Sc3Sb2Te (space group C2/m), C2/m order / r²SCAN / density 5.475 g/cc / average distance from each atom to its closest neighbor 2.920 Å / lattice constant a 7.210 Å / b 12.51 Å / cell parameter along the c axis 7.216 Å / β angle of the conventional unit cell 109.4 deg
Sr6ZnIn (space group Cmmm, No. 65) / r²SCAN / density 3.372 g/cc / average distance from each atom to its closest neighbor 3.594 Å / lattice constant a 8.159 Å / b 20.84 Å / cell parameter along the c axis 4.088 Å / average In-site bond length (8 nearest neighbors) 3.481 Å